formula & space group & system & functional & strain energy [meV/atom] & avg. in-plane stress (+ = tension) [GPa] \\
\hline
SnSi7 & R3m & -3% biaxial strain in the (0001) plane, other dimensions held & MS0 & 30.38 & -7.645 \\